First-principles data

| compound | space group | case | method | remark | ionization potential [eV] | measured |
|---|---|---|---|---|---|---|
| InGaS2 | P-3m1 | sheet, 1 layer | r2SCAN+D4 | doubtful | 6.85 | - |
| CdF2 | - | (111)-oriented film, thickness: approx. 10 Å | r2SCAN meta-GGA | - | 8.48 | - |
| In2GaS3 | - | ultrathin sheet | SCAN | doubtful | 6.48 | - |
| Li2HOI (001) | Pnma | 6.5 Å thick film | PBE+D4 | - | 5.97 | - |
| rhombohedral Bi2Te3 | - | ultrathin sheet, 2L | r2SCAN+D3(BJ) | - | 5.25 | Bi2Te3 (R-3m): ionisation energy 5.3 eV (photoemission threshold) |
| Mg3Zn2O5 (100) | C2/m | 4.3 Å thick film | DFT (PBEsol) | - | 4.20 | - |
| In3GaP2As2 (010) | Cm | 6.2 Å thick film | DFT (PBE) | - | 5.14 | - |
| LiAlF4 (110) | P-43m | 11.7 Å thick film | DFT (PBEsol) | - | 9.73 | - |
| BaHCl | - | (100)-oriented film, ≈9 Å thick, Ba → Pb substitution at the outermost Ba sites | LAK | - | 5.15 | - |
| AgReO4 | I41/a | (001) surface, 11.3 Å film | BLYP | - | 6.96 | - |
| Hg2OI | C2/c | ultrathin sheet, 2L | PBE+D3(BJ) | doubtful: the cells may differ in a second way, such as a distortion that only some of them made, so their differences needn't come from the stated change | 6.00 | - |
| diamond cubic Si (111) | - | hydrogen-terminated film, 15.8 Å thick | r2SCAN meta-GGA | - | 4.90 | - |